Calculated properties

We ran PBEsol ΔSCF on r2SCAN+rVV10 geometries on a surface Zr atom (bonded to 6 O, and to F of the adsorbate; 1.6 Å below the adsorbate-free surface's top heavy atom) beside intact adsorbed XeF2 on hydroxylated (1̄11) face of monoclinic-phase ZrO₂ bearing 4.5 bridging OH groups per square nanometer (coverage 0.75 per nm²) (remark: its lab check passed, but had no case like this; its calibration, in a metal, may not carry over; at best metastable, as a reacted form is lower; less sure for a transition metal in a compound) and found that its Zr 3d5/2 binding energy (referenced to the vacuum level of the adsorbate-free surface, calibrated to one measured line) is 185.65 eV.